Calculated properties

PBEsol on r²SCAN+rVV10 geometries gives SrHfO<sub>3</sub> perovskite (epitaxial (111) film, +2% in-plane biaxial strain, P21/c symmetry, axes a<sub>pc</sub> ≤ b<sub>pc</sub> ≤ c<sub>pc</sub>) (remark: not checked against measurements) a mean Born effective charge of O along a of -2.75 e, a mean Born effective charge of O along b of -2.75 e and a mean Born effective charge of O along c of -2.74 e.
PBEsol on r²SCAN+rVV10 geometries gives rutile-type TiO<sub>2</sub> with 1 substitutional Mg on the Ti sublattice and 1 vacancy on the O sublattice per 12-formula-unit cell (most stable configuration found, fully relaxed, Pm symmetry, ideal rutile axes, a ≤ b) (remark: not checked against measurements) a mean Born effective charge of O along a of -2.85 e, a mean Born effective charge of O along b of -2.85 e and a mean Born effective charge of O along c of -3.41 e.
PBEsol on r²SCAN+rVV10 geometries gives BaTiO<sub>3</sub> perovskite ((110) layer biaxially strained by 0%, R3m space group, pseudocubic a axis no longer than b) (remark: not checked against measurements) a mean Born effective charge of O along a of -2.98 e, a mean Born effective charge of O along b of -2.98 e and a mean Born effective charge of O along c of -2.99 e.
PBEsol on r²SCAN+rVV10 geometries gives anatase TiO2 with 1 Sn for Ti in 8 formula units (stress-free, space group P-42m, the ideal anatase cell's axes a ≤ b) (remark: not checked against measurements) a mean Born effective charge of O along a of -3.07 e, a mean Born effective charge of O along b of -3.07 e and a mean Born effective charge of O along c of -2.71 e.
PBEsol on r²SCAN+rVV10 geometries gives TiO<sub>2</sub> in the rutile structure with Y on 1 of the Ti sites and H on 1 of the interstitial sites in 16 formula units (space group P1, lowest-energy configuration sampled, fully relaxed at zero pressure, a ≤ b in the parent rutile frame) (remark: not checked against measurements; the rutile cell can't hold a distortion that may lower it) a mean Born effective charge of O along a of -2.96 e, a mean Born effective charge of O along b of -2.99 e, a mean Born effective charge of O along c of -3.58 e, a mean Born effective charge of H along a of 0.78 e, a mean Born effective charge of H along b of 0.54 e and a mean Born effective charge of H along c of 0.44 e.
PBEsol on r²SCAN+rVV10 geometries gives rutile TiO2 with 1 Sn for Ti in 8 formula units ((101) film clamped to the lattice of MoO2, space group P1, the ideal rutile cell's axes) (remark: not checked against measurements; for one orientation of the dopants) a mean Born effective charge of O along a of -2.58 e, a mean Born effective charge of O along b of -2.71 e and a mean Born effective charge of O along c of -3.49 e.
PBEsol on r²SCAN+rVV10 geometries gives perovskite SrTiO3 ((001) film at 0% biaxial strain, space group Cc, pseudocubic axes a ≤ b) (remark: not checked against measurements; its symmetry isn't settled) a mean Born effective charge of O along a of -3.22 e, a mean Born effective charge of O along b of -3.22 e and a mean Born effective charge of O along c of -3.23 e.
PBEsol on r²SCAN+rVV10 geometries gives (Zn, Ta) co-doped SrTiO<sub>3</sub> perovskite (1 Zn and 2 Ta on Ti sites per 4 f.u.) (lowest-energy configuration found, zero stress, space group P1, pseudocubic axes with a ≤ b ≤ c) (remark: not checked against measurements) a mean Born effective charge of O along a of -2.84 e, a mean Born effective charge of O along b of -2.82 e and a mean Born effective charge of O along c of -2.87 e.
PBEsol on r²SCAN+rVV10 geometries predicts that (Y, Al) co-substituted perovskite SrTiO<sub>3</sub> (4 Y on Sr sites and 4 Al on Ti sites per 8 formula units) (SG P1, 1 SQS cell, unstressed, pc axes a ≤ b ≤ c) (remark: not checked against measurements) has a mean Born effective charge of O along a of -2.66 e, a mean Born effective charge of O along b of -2.68 e and a mean Born effective charge of O along c of -2.61 e.
PBEsol on r²SCAN+rVV10 geometries predicts that perovskite BaSnO3 ((001) film at +3% biaxial strain, space group Fmmm, pseudocubic axes a ≤ b) (remark: not checked against measurements; its symmetry isn't settled) has a mean Born effective charge of O along a of -2.42 e, a mean Born effective charge of O along b of -2.43 e and a mean Born effective charge of O along c of -2.39 e.
PBEsol on r²SCAN+rVV10 geometries gives rutile-type TiO<sub>2</sub> with 2 substitutional Sc on the Ti sublattice and 1 vacancy on the O sublattice per 8-formula-unit cell (lowest arrangement found, (110) film clamped to the lattice of RuO2, space group Imm2, the ideal rutile cell's axes a ≤ b) (remark: not checked against measurements; for one orientation of the dopants) a mean Born effective charge of O along a of -2.67 e, a mean Born effective charge of O along b of -2.67 e and a mean Born effective charge of O along c of -3.04 e.
PBEsol on r²SCAN+rVV10 geometries predicts that a (110) superlattice of rutile TiO2 and ZrO2 (1 and 1 cation planes in turn, stress-free, space group Pc, the ideal rutile cell's axes a ≤ b) (remark: not checked against measurements) has a mean Born effective charge of O along a of -2.77 e, a mean Born effective charge of O along b of -2.77 e and a mean Born effective charge of O along c of -3.23 e.
PBEsol on r²SCAN+rVV10 geometries predicts that rocksalt MgO with 2 Mg replaced by Be in a supercell of 16 formula units (-1% biaxially strained (111) film modeled by one SQS, P1 space group, pseudocubic axes ordered a ≤ b ≤ c) (remark: not checked against measurements) has a mean Born effective charge of O along a of -1.96 e, a mean Born effective charge of O along b of -1.96 e and a mean Born effective charge of O along c of -1.96 e.
PBEsol on r²SCAN+rVV10 geometries predicts that TiO<sub>2</sub> in the rutile structure with In on 2 of the Ti sites and Li on 2 of the interstitial sites in 8 formula units (space group C2, lowest-energy configuration sampled, fully relaxed at zero pressure, a ≤ b in the parent rutile frame) (remark: not checked against measurements) has a mean Born effective charge of O along a of -2.54 e, a mean Born effective charge of O along b of -2.64 e, a mean Born effective charge of O along c of -3.03 e, a mean Born effective charge of Li along a of 1.11 e, a mean Born effective charge of Li along b of 1.12 e and a mean Born effective charge of Li along c of 0.87 e.
PBEsol on r²SCAN+rVV10 geometries gives a (101) superlattice of rutile TiO2 and HfO2 (2 and 1 cation planes in turn, stress-free, space group P21/c, the ideal rutile cell's axes) (remark: not checked against measurements; the rutile cell can't hold a distortion that may lower it) a mean Born effective charge of O along a of -2.91 e, a mean Born effective charge of O along b of -2.98 e and a mean Born effective charge of O along c of -3.51 e.
PBEsol on r²SCAN+rVV10 geometries predicts that perovskite LaScO3 ((001) film at +3% biaxial strain, space group P21/m, pseudocubic axes a ≤ b) (remark: not checked against measurements) has a mean Born effective charge of O along a of -2.63 e, a mean Born effective charge of O along b of -2.76 e and a mean Born effective charge of O along c of -2.83 e.